* KNaMnSe3 (P-1): r²SCAN+rVV10 mean Bader charge (K) 0.81 e, mean Bader charge (Na) 0.85 e, mean Bader charge (Mn) 1.11 e, mean Bader charge (Se) -0.92 e
* La₄Bi₂O₉ (P1): r2SCAN mean Bader charge (La) 2.13 e, mean Bader charge (Bi) 1.78 e, mean Bader charge (O) -1.34 e
* CaNi₅ (Imma): r2SCAN mean Bader charge (Ca) 1.36 e, mean Bader charge (Ni) -0.27 e
* K₃YPu₂O₉ (C2): r²SCAN+U mean Bader charge (K) 0.85 e, mean Bader charge (Y) 2.24 e, mean Bader charge (Pu) 2.68 e, mean Bader charge (O) -1.13 e
* Mg4MoPt15 (P4/mmm): r2SCAN mean Bader charge (Mg) 1.66 e, mean Bader charge (Mo) 1.30 e, mean Bader charge (Pt) -0.53 e
* TiVS₃ (P2₁/m): r2SCAN mean Bader charge (Ti) 1.71 e, mean Bader charge (V) 1.47 e, mean Bader charge (S) -1.06 e
* TmH₃ (P-3c1): r2SCAN mean Bader charge (Tm) 1.91 e, mean Bader charge (H) -0.64 e
* KPr(SeO₄)₂ (P2₁/c): r2SCAN mean Bader charge (K) 0.90 e, mean Bader charge (Pr) 2.37 e, mean Bader charge (Se) 2.97 e, mean Bader charge (O) -1.15 e